1. pristine Ir(111), Cl atom (bonded to Ge, and to Ir of the surface; one of 3 alike) of intact adsorbed GeCl4, surface concentration Γ = 0.98 nm⁻²: r2SCAN+rVV10 (remark: partly dissociated, with a bond stretched by over 18%; at best metastable, as a reacted form is lower) interatomic distance between bonded Cl and Ge atoms 2.55 Å, bond length between adsorbate Cl and surface Ir 2.39 Å, perpendicular height above the outermost heavy atom of the adsorbate-free substrate 2.5 Å